Simulation summary

gas-phase reaction NHCHCHNH → NHCHCN + H2 / CCSD(T)//PBE0-D3(BJ) (remark: not checked against measurements) / reaction enthalpy at 298 K: 65.9 kJ/mol
Ni-substituted polar orthorhombic ZrO2 with Ni on 9.38% of cation sites and 4.69% of the O sites vacant to compensate it, zero external stress, random alloy modelled by one Zr29Ni3O61 SQS / r²SCAN (remark: not checked against measurements) / mean optical permittivity: 4.97
subsurface interstitial N under the Al-terminated θ-CuAl2(001) surface, the most weakly bound atom of an adsorbed layer of 5.5 N atoms/nm² (4 per cell), with the others left on the surface, most stable site up to 2.15 Å deep / rev-vdW-DF2 (remark: a whole plane shifted sideways, so it may depend on the slab's size) / height of N above the clean surface's top atoms: -1.46 Å / distance from N to the nearest Al: 1.88 Å / distance from N to the nearest other N of the layer: 2.95 Å / Bader charge of N: -2.36 e
GaCl3 on clean C54-TiSi2(001), adsorbed without dissociation, 0.64/nm² / rev-vdW-DF2 (remark: not checked against measurements; the thin slab distorts; counts from the monomer, though the vapour can be largely dimers; the surface is metastable, as it has a lower form; at best metastable, as a reacted form is lower in r2SCAN+rVV10) / adsorption energy (negative if bound): -3.25 eV
gas-phase ligand exchange Pt(MeCp)(CH3)3 + AlH(CH3)2 → PtH(MeCp)(CH3)2 + Al(CH3)3 / ωB97X-D3(BJ) / transition-state entropy at 298 K and 1 bar (relative to the separated reactants, singlet path, step 1 of 2): -210.5 J/(mol K) / zero-point contribution to the transition-state enthalpy (relative to the separated reactants, singlet path, step 1 of 2): 8.9 kJ/mol
an adlayer of atomic Br on Si-terminated ZrSi2(021) (axes c < a < b), 0.92 nm² cell / rev-vdW-DF2 / work function (4.4 per nm²): 4.90 eV / mean Bader charge per adsorbate (4.4 per nm²): -0.60 e / work function (5.5 per nm²): 4.78 eV / mean Bader charge per adsorbate (5.5 per nm²): -0.58 e / work function (6.6 per nm²): 4.89 eV / mean Bader charge per adsorbate (6.6 per nm²): -0.57 e
the gas-phase reaction [ZnHEt]2 → 2 ZnHEt / ωB97M-V//PBE0-D3(BJ) (remark: not checked against measurements) / dissociation enthalpy at 298 K: 38.2 kJ/mol / Gibbs energy of reaction at 298 K and 1 bar: -8 kJ/mol / Gibbs energy of reaction at 500 K and 1 bar: -45 kJ/mol / Gibbs energy of reaction at 700 K and 1 bar: -81 kJ/mol
the gas-phase dissociative electron attachment e⁻ + PCl2(OSiMe3) → PCl2 + OSiMe3⁻ / B2GP-PLYP-D3(BJ)//ωB97X-D3(BJ) (remark: not checked against measurements) / thermochemical threshold energy at 0 K: 1.50 eV
a free-standing (100) film of 6 cation layers cut from antipolar orthorhombic (Pbca) ZrO2, indexed on a 10.1 × 5.3 × 5.1 Å cell, at +3% biaxial strain, bare / r2SCAN+rVV10 (remark: not checked against measurements; it may have no barrier to the lower form; only metastable) / mean cation Bader charge in cation layer 1 (counted from the surface, mean of both faces): 2.58 e / mean cation Bader charge in cation layer 2 (counted from the surface, mean of both faces): 2.66 e / mean cation Bader charge in cation layer 3 (counted from the surface, mean of both faces): 2.68 e
amorphous indium gallium zinc oxide with an atomic ratio of In:Ga:Zn = 2:1:1, O atom (bonded to 3 In and 1 Zn; to 2 In and 1 Zn without the defect; 3.43 Å from the defect) at an O vacancy holding one H (charge +1; as H on metal; the missing O was bonded to 1 Ga and 2 Zn; nearest metals Ga at 1.9 Å, Zn at 2.0 Å, Zn at 2.8 Å, Zn at 3.0 Å and Zn at 3.3 Å) / r²SCAN (remark: not checked against measurements; a learned potential made the glass; without the cell's charged background, about 0.2 eV higher per unit of positive charge; with the core hole its sign may differ) / initial-state O 1s binding-energy shift (relative to its element's mean in the defect-free film): 0.14 eV / initial-state O 1s binding-energy shift (relative to the same atom without the defect): 0.00 eV
RuAl2 in Fddd / rev-vdW-DF2 / energy of a I4/mmm structure above this one: 0.033 eV/atom
P on S's site in free-standing monolayer 2H-WS2 / HSE (remark: a lower bound, as the guest's own compounds aren't counted; not checked against measurements) / formation energy when neutral (W-rich, with P from black P): 0.82 eV / formation energy when neutral (S-rich, with P from black P): 2.20 eV
layered perovskite Sr3Ti2O7 (Ruddlesden-Popper) with 2 La in place of Sr and 2 Al in place of Ti for every 2 formula units, lowest arrangement found, stress-free, space group Cmcm, the ideal Ruddlesden-Popper cell's axes a ≤ b, single domain at 0 K and fixed strain / LDA (remark: the same calculation in r2SCAN+rVV10 missed its lab check) / permittivity between fields of ±1 MV/cm (along b): 31.8 / polarization induced by 1 MV/cm (along b): 2.72 μC/cm² / energy density stored at 1 MV/cm (along b): 1.37 J/cm³
second activated complex formed as HF splits the germanium–silicon bond of GeF3-SiH3 (a cluster mimicking SiGe) in aqueous solution, 3 further explicit waters, etchant at 1 mol/L, associative path; at this point: Ge-O forms, Ge-Si breaks and H transfer / B3LYP-D4/C-PCM / Ge-Si distance (bond to the leaving group): 2.729 Å / magnitude of the imaginary frequency: 1383 cm-1 / Ge-O distance (forming bond): 2.034 Å / angle between the forming bond and the bond to the leaving group: 94 degrees
amorphous In-Zn oxide (In:Zn = 5:1), In atom (neighbours O at 2.10, 2.13, 2.13, 2.18 and 2.19 Å; H at 2.12 Å; nearest metal Zn at 3.07 Å; 2.12 Å from the defect) at interstitial H (charge 0; as H on metal; nearest metals In at 2.0 Å, In at 2.1 Å, Zn at 3.1 Å, In at 3.2 Å and In at 3.5 Å) / LAK on r2SCAN geometries (remark: a learned potential made the glass; the structure isn't a minimum in HSE06; the isotropic part lacks core polarization; this form is never the stable one in HSE06) / isotropic ¹¹⁵In hyperfine coupling: -244 MHz / principal ¹¹⁵In hyperfine value (smallest in size): -217 MHz / principal ¹¹⁵In hyperfine value (middle in size): -254 MHz / principal ¹¹⁵In hyperfine value (largest in size): -261 MHz
shorted metal-ferroelectric-metal structure of Pca2_1 Hf0.5Zr0.5O2(001) with Ta-terminated TaN(111) as top and bottom electrodes, 8 cation planes thick, ordered alloy, rock-salt TaN strained to fit the film, abrupt single-domain model, polarization counted from cubic fluorite, polarized from bottom to top, with one O moved from the film's outermost layer into the electrode at the top interface, one per 79 Å², neutral cell, planes counted from the interface that the polarization points away from / r2SCAN+rVV10 (remark: not checked against measurements; an electrode reconstructed; the vacancy moved or changed its form; the defect is spread over several sites) / out-of-plane polar cation-anion offset in cation plane 2: 0.30 Å / out-of-plane polar cation-anion offset in cation plane 3: 0.31 Å / out-of-plane polar cation-anion offset in cation plane 4: 0.31 Å / out-of-plane polar cation-anion offset in cation plane 5: 0.32 Å / out-of-plane polar cation-anion offset in cation plane 6: 0.32 Å / out-of-plane polar cation-anion offset in cation plane 7: 0.32 Å
non-crystalline Ga-Zn oxide of metal composition Ga:Zn = 1:1, H atom (neighbours Zn at 1.76 Å (which has 4 O); nearest O at 2.22 and 2.44 Å) with the most spin in its sphere at interstitial H (charge 0; as H on metal; nearest metals Zn at 1.8 Å, Ga at 2.6 Å, Ga at 2.7 Å, Ga at 2.8 Å and Ga at 2.9 Å) / HSE06 on r2SCAN geometries (remark: a learned potential made the glass; this form is never the stable one in HSE06) / net s spin on the atom (in its PAW sphere): 0.299 electrons
slab model of the orthorhombic Pca21 HfO2 (100) surface (free-standing, 6 cation layers), [001] polar axis, added O coverage of 1 per 25 Å² on each face, bound as peroxide / HSE06 on r2SCAN+rVV10 geometries (remark: this method missed its lab check; the k-mesh can miss a band edge) / ionisation energy (from the bulk band edge, mean of both faces): 8.59 eV
CsCl-type RuAl, zirconium on the aluminum site (ZrAl) / r²SCAN (remark: not checked against measurements) / relaxation volume: 8.6 Å³ / slope of the formation energy with tensile biaxial strain in the (001) plane: -127 meV/% / slope of the formation energy with tensile strain under uniaxial stress along [100]: -43 meV/%
low-density a-InGaZnO4 model with ρ = 5.53 g·cm⁻³, O atom (bonded to 1 In and 2 Ga; to 1 In and 3 Ga without the defect; 3.28 Å from the defect) at interstitial H (charge -1; as a hydroxyl; nearest metals In at 2.5 Å, In at 2.7 Å, Ga at 2.9 Å, In at 3.0 Å and Ga at 3.0 Å) / LAK on r2SCAN geometries (remark: such values missed their lab check; a learned potential made the glass; it may ionize in a larger cell; metals trap two of the electrons, and in HSE06 such forms are almost never as stable as charge +1) / quadrupole coupling C_Q of ¹⁷O: 3.92 MHz
SiO2 film on (11-20)-oriented 4H-SiC, added C atom (bonded to 1 O at 1.20 Å, 1 C at 1.53 Å and 1 Si at 1.92 Å; 0.8 Å into the amorphous SiO2 from the interface) at interstitial C (charge 0; 0.8 Å into the amorphous SiO2 from the interface) in a stack / HSE06 ΔSCF (remark: atoms' shifts narrowly missed their lab check; one small model of the interface; atoms move off their sites; includes this model's interface dipole) / core-level C 1s binding-energy shift (relative to the mean line inside the 4H-SiC without the defect): 3.27 eV
CaF2 in Fm-3m, interstitial N / r²SCAN (remark: the guest may have taken a host atom's site) / distance from the N atom to its nearest neighbour, Ca (charge -3): 2.12 Å
bilayer α-In2Se3 with oppositely polarized layers (tetrahedral sides outward) in AbBcA BaCcB registry, 2 GPa pressure applied perpendicular to the layers, first letter is the lowest site, anion sites in capitals / rev-vdW-DF2 (remark: not checked against measurements; a layer's own planes slip at some shifts, so it may keep its form only by symmetry) / electrostatic potential step (vacuum above minus below): 50.1 mV / interlayer shear mode of rigid layers: 18.0 cm-1 / interlayer breathing mode of rigid layers: 31.4 cm-1 / mean electrostatic potential at the upper layer's atoms minus the lower's: 50.6 mV
CoAl(110)/Pca2_1-ZrO2(001)/CoAl(110) heterostructure under short-circuit boundary conditions, ferroelectric thickness 8 cation layers, mismatch strain applied to CsCl-type CoAl, abrupt junctions, one domain, P referred to centrosymmetric cubic fluorite, layer 1 next to the electrode that P points away from / r2SCAN+rVV10 (remark: not checked against measurements; the electrode is strained by up to 6.5%) / out-of-plane polar cation-anion offset in cation plane 2: 0.34 Å / out-of-plane polar cation-anion offset in cation plane 3: 0.34 Å / out-of-plane polar cation-anion offset in cation plane 4: 0.34 Å / out-of-plane polar cation-anion offset in cation plane 5: 0.35 Å / out-of-plane polar cation-anion offset in cation plane 6: 0.36 Å / out-of-plane polar cation-anion offset in cation plane 7: 0.37 Å
isolated Cu adatom on Cu(100) with in-surface Ge at a concentration of 1/4 ML / transition-state theory on RPBE with r2SCAN+rVV10's prefactor (remark: not checked against measurements; the added element's arrangement is assumed; the prefactor is assumed, and may be tenfold off) / rate per path of exchange with a surface atom (25 °C): 1.4e+08 s⁻¹ / rate per path of exchange with a surface atom (100 °C): 1.1e+09 s⁻¹ / rate per path of exchange with a surface atom (250 °C): 1.2e+10 s⁻¹ / rate per path of exchange with a surface atom (400 °C): 4.4e+10 s⁻¹
gas-phase elimination of an atomic hydrogen anion from SnH2Cl2⁻ to leave SnHCl2 / ωB97M-V//ωB97X-D3(BJ) (remark: not checked against measurements) / dissociation energy at 0 K: 3.66 eV
electron-impact dissociative attachment of OsOF gas forming OsO and F⁻ / CCSD(T)//ωB97X-D3(BJ) (remark: not checked against measurements; some of this molecule's thresholds have a large triples correction; a ground state's spin is unsure; lacks the spin-orbit correction) / thermochemical threshold energy at 0 K: 2.21 eV
wurtzite AlN(0001) slab between two RhAl(110) contacts held at equal potential, 8-cation-layer film, RhAl electrodes (CsCl structure) strained to the film's lattice, monodomain, sharp interfaces / r2SCAN+rVV10 (remark: not checked against measurements; the electrode is strained by up to 6.4%; sensitive to the k-mesh) / electric displacement field in the film's middle: 134.5 μC/cm²
SO2 on Si(111) terminated by one H atom per surface Si atom, adsorbed without dissociation, 0.87/nm² / r2SCAN+rVV10 (remark: not checked against measurements) / adsorption energy (negative if bound): -0.18 eV
the gas-phase reaction BMe2(O2CH) → BHMe2 + CO2 / transition-state theory on PBE0-D3(BJ) (remark: not checked against measurements) / log10 of the high-pressure rate constant in s⁻¹ (200 °C): -1.1 / log10 of the high-pressure rate constant in s⁻¹ (300 °C): 1.5 / log10 of the high-pressure rate constant in s⁻¹ (400 °C): 3.4
Ge in place of one Rh atom 4.3 Å below the Al/Rh-terminated RhAl(110) surface / rev-vdW-DF2 / height of Ge above the clean surface's top atoms: -4.17 Å / displacement of Ge from the lattice site: 0.16 Å / distance from Ge to the nearest Al: 2.66 Å / distance from Ge to the nearest Rh: 2.82 Å / Bader charge of Ge: -0.81 e / largest displacement of a host atom: 0.18 Å
Si-O bond breaking by HF(aq) in SiO2 modeled as a Si(OSiH3)2(OCH3)-OSiH3 cluster, associative attack at 1 molar etchant, with 3 more water molecules included explicitly / LC-ωPBE-D3(BJ)/SMD//B3LYP-D4 (remark: this method missed its lab check; the change with temperature is unreliable) / log10 of the Eyring rate per bond in s⁻¹ (80 °C, 1 mol/L of etchant): 0.9